formula	symmetry	method	volume per atom [Å³/atom]
Zr2TiGaC	Cmcm, No. 63	HISS	16